## PbSi3CGe3 (space group Amm2), +1.5% biaxial strain in the (010) plane
HSE12s results
D(E) averaged from about 0.2 eV below to about 0.2 eV above E<sub>F</sub>: 0.218 states/eV per atom
E<sub>strain</sub>: 2.941 meV atom⁻¹
half-trace of the in-plane stress tensor (compression negative): 1.630 GPa

## monoclinic AlCaCoSr (space group Cm, #8)
r2SCAN results
calculated electronic band gap: 0.00 eV

## trigonal AcO<sub>6</sub>ScTe (space group P312, #149), uniaxial strain ε = -2% along [0001]
MACE-MPA-0+D3(BJ) (machine-learned potential) results
E<sub>strain</sub>: 2.112 meV atom⁻¹
applied uniaxial stress (σ > 0 for tension): -2.270 GPa

## monoclinic C<sub>4</sub>KN<sub>4</sub>Na<sub>3</sub> (space group Pm, #6)
LDA results
formation energy: -0.13 eV/atom

## tetragonal CdMgSe<sub>2</sub> (space group P-4m2, #115), (100) plane strained biaxially by -0.75%
r2SCAN results
cell volume per atom: 27.3 Å^3/atom

## rhombohedral B<sub>2</sub>GeMgO<sub>6</sub> (space group R-3, #148)
SevenNet-0 (machine-learned potential) results
formation energy: -2.31 eV/atom

## triclinic As<sub>3</sub>P (space group P-1, #2)
PBEsol+D3(BJ) results
remark: doubtful: it includes the strain energy of another functional's geometry
formation energy: 0.12 eV/atom

## rhombohedral HgMg<sub>3</sub>S<sub>3</sub>Se (space group R3m, #160)
PBEsol results
lowest optical-branch frequency at the BZ center (negative for an imaginary mode): 27.58 cm^-1